Crystal; Space group; System; measured; Functional; Remark; Result
ordered Sn₁.₅Ge₀.₅C; I-4m2; -2% uniaxial strain parallel to [110]; -; PBEsol; -; "a-axis lattice constant 3.769 angstrom; unit-cell edge length c 16.37 angstrom; density 6.468 g/cm^3; average distance from each atom to its closest neighbor 2.282 angstrom; smallest first-neighbour distance of carbon 2.223 angstrom; maximum first-shell bond length around carbon 2.240 angstrom"
MnPd2; Pnma; +1.5% uniaxial strain along [001]; -; PBEsol; -; magnetic moment per atom 0.0 μB/atom
Li₄MgZnSiGeO₈; Pm; under an applied pressure of 4.5 GPa; -; PET-OMat-S (machine-learned potential); -; V/N 10 Å3/atom
IrPt; C2/m; under an applied pressure of 8 GPa; -; LDA; -; "N(E) within ~0.2 eV of E_F 1.249 states/eV per atom; average v_F 3.996 10⁵ m/s"
W3HfS8; P-6m2; on the lattice of W3VS8; -; PBE+D3(BJ); -; calculated bandgap 0.0 eV
In6PAs4Sb; P3m1; +2.4% uniaxial strain along [0001], other dimensions held; -; GFN1-xTB (tight binding); -; "strain energy per atom 4.222 meV atom⁻¹; applied uniaxial stress (σ > 0 for tension) 1.972 GPa"
ordered Zr₀.₅Ti₀.₅O₂; P-3m1; -; ZrTiO4 (Pbcn): formation enthalpy = -2024.1 kJ/mol, or -3.4964 eV/atom (298 K); r2SCAN+rVV10; doubtful: it includes the strain energy of another functional's geometry; heat of formation -3.3 eV atom⁻¹
Zr3GeO8; P2/m; -; -; PBE; -; "hole effective mass (harmonic mean over directions) 1.895 m₀; G_Hill 94.38 GPa; isotropic Young's modulus in the Voigt–Reuss–Hill (VRH) scheme 244.0 GPa; polycrystalline Poisson's ratio ν (Hill average) 0.293; polycrystalline longitudinal sound velocity 7.756 km/s"